GaSb (space group I-4m2, tetragonal), (100)-oriented surface, 21.8 Å slab / PBEsol / average nearest-neighbor distance 2.809 Å / geometric slab thickness excluding atomic radii 19.50 Å / min. internuclear distance 2.793 Å
Co₂NiSi₆ (space group P-3m1, trigonal), (10-10)-oriented surface, 9.9 Å slab / PBE / average nearest-neighbor distance 2.294 Å / geometric slab thickness excluding atomic radii 8.698 Å / min. internuclear distance 2.270 Å
FePt₂Ni (space group Pmmm, orthorhombic), (110)-oriented surface, 4.3 Å slab / PBEsol / average nearest-neighbor distance 2.544 Å / geometric slab thickness excluding atomic radii 2.114 Å / min. internuclear distance 2.542 Å
TiPt, slab cut parallel to the (100) plane, about 9 Å thick, with palladium in place of the outermost platinum / PBE / average nearest-neighbor distance 2.696 Å / thickness between the outermost atoms 7.342 Å / nearest-neighbor distance between a substituted site and the rest of the film 2.694 Å
ZrGeO4 (space group I41/a), (001) surface, 8.0 Å film / PBE / average nearest-neighbor distance 1.858 Å / geometric slab thickness excluding atomic radii 7.143 Å / min. internuclear distance 1.807 Å
Sc₂AlN₃ (space group P-3m1, trigonal), (10-10)-oriented surface, 8.0 Å slab / PBEsol / average nearest-neighbor distance 1.995 Å / geometric slab thickness excluding atomic radii 6.724 Å / min. internuclear distance 1.881 Å
LiC6 (space group P6/mmm), (10-10) surface, 11.2 Å film / PBEsol / average nearest-neighbor distance 1.512 Å / geometric slab thickness excluding atomic radii 9.835 Å / min. internuclear distance 1.295 Å
CdZnSSe (space group P3m1, trigonal), (11-20)-oriented surface, 6.0 Å slab / PBEsol / average nearest-neighbor distance 2.371 Å / geometric slab thickness excluding atomic radii 4.628 Å / min. internuclear distance 2.261 Å
PtFe (space group R-3m, rhombohedral), (10-10)-oriented surface, 3.9 Å slab / PBE / average nearest-neighbor distance 2.527 Å / geometric slab thickness excluding atomic radii 2.972 Å / min. internuclear distance 2.363 Å
NbSn₃S₈ (space group P-3m1, trigonal), two-dimensional (2D) nanosheet, 2L / PBE+D3(BJ) (remark: doubtful: the cells may differ in a second way, such as a distortion that only some of them made, so their differences needn't come from the stated change) / average nearest-neighbor distance 2.499 Å / thickness between the outermost atoms 8.786 Å / average interlayer spacing 5.749 Å
MoSi2-type Au2Al (space group I4/mmm), (001) surface, 13.1 Å film / PBEsol / average nearest-neighbor distance 2.716 Å / geometric slab thickness excluding atomic radii 11.49 Å / min. internuclear distance 2.675 Å
In₃N₂As (space group Imm2, orthorhombic), (100)-oriented surface, 3.7 Å slab / PBEsol / average nearest-neighbor distance 2.152 Å / geometric slab thickness excluding atomic radii 3.851 Å / min. internuclear distance 2.063 Å
ε-Au₃In, (100)-oriented surface, 4.8 Å slab / PBE / average nearest-neighbor distance 2.963 Å / geometric slab thickness excluding atomic radii 2.563 Å / min. internuclear distance 2.924 Å
MnFe2Ni3 (space group P2/m), (001) surface, 6.1 Å film / PBEsol / average nearest-neighbor distance 2.440 Å / geometric slab thickness excluding atomic radii 4.160 Å / min. internuclear distance 2.418 Å
cubic GaN, (110)-oriented surface, 6.4 Å slab / PBE / average nearest-neighbor distance 1.906 Å / geometric slab thickness excluding atomic radii 4.883 Å / min. internuclear distance 1.865 Å
In₃P₂As (space group I-4m2, tetragonal), (100)-oriented surface, 8.5 Å slab / PBE / average nearest-neighbor distance 2.571 Å / geometric slab thickness excluding atomic radii 6.983 Å / min. internuclear distance 2.542 Å
HfLiGa (space group P-6m2), (11-20) surface, 11.0 Å film / PBE / average nearest-neighbor distance 2.647 Å / geometric slab thickness excluding atomic radii 9.883 Å / min. internuclear distance 2.460 Å
In (space group Im-3m, cubic), (110)-oriented surface, 13.5 Å slab / PBE / average nearest-neighbor distance 3.279 Å / geometric slab thickness excluding atomic radii 10.71 Å / min. internuclear distance 3.274 Å
Janus PtSSe, two-dimensional (2D) nanosheet, 3L / PBE+D3(BJ) / average nearest-neighbor distance 2.448 Å / thickness between the outermost atoms 12.14 Å / average interlayer spacing 4.800 Å
TiCoSi (space group Pnma, orthorhombic), (100)-oriented surface, 12.1 Å slab / PBEsol / average nearest-neighbor distance 2.327 Å / geometric slab thickness excluding atomic radii 11.93 Å / min. internuclear distance 2.171 Å
CaZn₂Si₂ (space group Imm2, orthorhombic), (100)-oriented surface, 6.1 Å slab / PBE / average nearest-neighbor distance 2.611 Å / geometric slab thickness excluding atomic radii 4.519 Å / min. internuclear distance 2.407 Å
InAlS₃ (space group R3c, rhombohedral), (11-20)-oriented surface, 12.7 Å slab / PBE / average nearest-neighbor distance 2.377 Å / geometric slab thickness excluding atomic radii 12.47 Å / min. internuclear distance 2.233 Å
NiCu₂Al₃ (space group P-3m1, trigonal), (10-10)-oriented surface, 7.1 Å slab / PBEsol / average nearest-neighbor distance 2.462 Å / geometric slab thickness excluding atomic radii 5.688 Å / min. internuclear distance 2.426 Å
NiO₈Cl₂ (space group R-3, rhombohedral), two-dimensional (2D) nanosheet, 1 ML / rev-vdW-DF2 / average nearest-neighbor distance 1.512 Å / thickness between the outermost atoms 6.361 Å / cell length a 4.704 Å
MgO (space group Fm-3m), (001) surface, 8.4 Å film / r2SCAN / average nearest-neighbor distance 2.090 Å / geometric slab thickness excluding atomic radii 6.344 Å / min. internuclear distance 2.082 Å
CaPd₂As₂, slab cut parallel to the (100) plane, ~9 Å thick, indexed on the ordered crystal's axes, outermost As replaced by P / PBEsol / average nearest-neighbor distance 2.484 Å / thickness between the outermost atoms 6.382 Å / nearest-neighbor distance between a substituted site and the rest of the film 2.366 Å
Si2SnGe (space group P4/mmm), (110) surface, 8.2 Å film / PBE / average nearest-neighbor distance 2.617 Å / geometric slab thickness excluding atomic radii 5.769 Å / min. internuclear distance 2.483 Å
hexagonal MoP, (11-20)-oriented surface, 9.7 Å slab / PBE / average nearest-neighbor distance 2.428 Å / geometric slab thickness excluding atomic radii 8.403 Å / min. internuclear distance 2.379 Å
TaMoN₂ (space group P-3m1, trigonal), (10-10)-oriented surface, 5.0 Å slab / PBE / average nearest-neighbor distance 2.121 Å / geometric slab thickness excluding atomic radii 3.775 Å / min. internuclear distance 2.108 Å
wurtzite InAs (space group P6₃mc, hexagonal), (10-10)-oriented surface, 11.1 Å slab / PBEsol / average nearest-neighbor distance 2.603 Å / geometric slab thickness excluding atomic radii 9.291 Å / min. internuclear distance 2.550 Å
VCoSi (space group Pnma, orthorhombic), (010)-oriented surface, 7.1 Å slab / PBE / average nearest-neighbor distance 2.302 Å / geometric slab thickness excluding atomic radii 5.772 Å / min. internuclear distance 2.218 Å
PbSnSTe (space group R3m, rhombohedral), (11-20)-oriented surface, 8.8 Å slab / PBE / average nearest-neighbor distance 2.768 Å / geometric slab thickness excluding atomic radii 6.894 Å / min. internuclear distance 2.632 Å